First-principles data

When WMo2 (P-1, No. 2) ((010) plane strained biaxially by -1.5%) is calculated with PET-MAD-S 1.6 (machine-learned potential), the lowest Γ-point phonon frequency excluding acoustic modes (imaginary reported as negative) is 102.6 cm-1.
We ran PBEsol on SrGaB2O6 (R-3) (+1% biaxial strain in the (0001) plane) and found that its lowest Γ-point phonon frequency excluding acoustic modes (imaginary reported as negative) is 123.1 cm-1.
We ran r²SCAN on ordered Mg0.4Hg0.2Zn0.4Te (R3m, No. 160) (under an applied pressure of 1 GPa) and found that its lowest Γ-point phonon frequency excluding acoustic modes (imaginary reported as negative) is 16.77 cm-1.
When RbKNaP (F-43m, No. 216) is calculated with LDA, the lowest Γ-point phonon frequency excluding acoustic modes (imaginary reported as negative) is 96.70 cm-1.
We ran PBEsol on MgCu2SiS2Se2 (Fmm2, No. 42) and found that its lowest Γ-point phonon frequency excluding acoustic modes (imaginary reported as negative) is 59.57 cm-1.
We ran r2SCAN+D3(BJ) on indium monoselenide (C2/m, No. 12) ((100) plane strained biaxially by -1.5%) (remark: doubtful: it relaxed to a cell whose proportions differ from the given one's by over 8%) and found that its lowest Γ-point phonon frequency excluding acoustic modes (imaginary reported as negative) is 60.28 cm-1.
We ran PBEsol on Pd2LiCd5 (Cmmm, No. 65) and found that its lowest Γ-point phonon frequency excluding acoustic modes (imaginary reported as negative) is 33.94 cm-1.
When LaAu3B (Pm-3m, No. 221) is calculated with HSE06, the lowest Γ-point phonon frequency excluding acoustic modes (imaginary reported as negative) is -109.6 cm-1.